Calculated properties

dittmarite-type KMnPO₄·H₂O
functional: r²SCAN+U+rVV10
atomic volume: 11.3 Å³ per atom